We ran PBEsol on rescaled r2SCAN geometries on migration of the helium interstitial in CW (space group #187) (remark: not checked against measurements) and found that its classical migration barrier in the [001] direction (no zero-point correction) is 1.00 eV and its activation energy for migration parallel to [001] including r2SCAN zero-point energy is 0.99 eV.
When migration of the argon interstitial in NTa (space group #189) (on the way Ar takes a site of N and pushes that atom out) is calculated with RPBE on rescaled r2SCAN geometries (remark: not checked against measurements; the small cell strains the interstitial, raising its energy; the small cell strains the saddle, raising its energy; a lower path may have been missed), the classical migration barrier in the [001] direction (no zero-point correction) is 2.88 eV and the activation energy for migration parallel to [001] including r2SCAN zero-point energy is 2.85 eV.
When migration of the carbon interstitial in Si2Ti (space group #63) is calculated with RPBE on rescaled r2SCAN geometries (remark: not checked against measurements), the classical migration barrier in the [001] direction (no zero-point correction) is 1.58 eV and the activation energy for migration parallel to [001] including r2SCAN zero-point energy is 1.54 eV.